{"compound": "CuCoSi2", "space_group": "#31", "method": "PBEsol", "remark": "doubtful: it includes the strain energy of another functional's geometry", "ΔE_f [eV/atom]": -0.29}